First-principles data

alpha-Al2O3 in R-3c, no. 167, calcium–fluorine defect pair (Ca_Al–F_O), defect charge of 0 | DFT (r2SCAN) (remark: such values missed their lab check) | initial-state O 1s core-level binding energy shift relative to the pristine crystal for an atom 3.0 Å from the defect center: 0.20 eV | initial-state O 1s core-level binding-energy shift relative to the perfect crystal (single atom 3.2 Å from the defect center, lower value of the 2 inequivalent sites at that distance): -0.62 eV | initial-state O 1s core-level shift (CLS, binding-energy scale) from pristine bulk for one atom in the shell 3.2 Å from the defect center, higher in value of the shell's 2 site classes: 0.16 eV | initial-state O 1s core-level binding energy shift relative to the pristine crystal for an atom 3.3 Å from the defect center: 0.16 eV | initial-state O 1s core-level binding energy shift relative to the pristine crystal for an atom 3.4 Å from the defect center: 0.13 eV
hexagonal La2O3, hafnium–zirconium defect pair (Hf_La–Zr_La), charge state +2, at the O site coordinated by 4 La at 2.37–2.45 Å | DFT (r2SCAN) (remark: such values missed their lab check) | initial-state O 1s core-level binding energy shift relative to the pristine crystal for an atom 4.0 Å from the defect center: 0.45 eV | initial-state O 1s core-level binding energy shift relative to the pristine crystal for an atom 4.3 Å from the defect center: 0.54 eV
β-Ga2O3, nitrogen–zirconium defect pair (N_O–Zr_Ga), charge state 0, O site with 4 Ga neighbours at 1.87–2.07 Å and Ga site with 6 O neighbours at 1.94–2.07 Å | DFT (r2SCAN) (remark: such values missed their lab check) | initial-state O 1s core-level shift (CLS, binding-energy scale) from pristine bulk for one atom in the shell 3.1 Å from the defect center, higher in value of the shell's 2 site classes: 0.05 eV | O 1s ΔBE (initial state, defective minus perfect crystal, 2-atom average at 3.8 Å from the defect center): -0.15 eV | initial-state O 1s core-level binding energy shift relative to the pristine crystal for an atom 4.0 Å from the defect center: -0.15 eV | initial-state O 1s core-level binding energy shift relative to the pristine crystal for an atom 4.1 Å from the defect center: 0.24 eV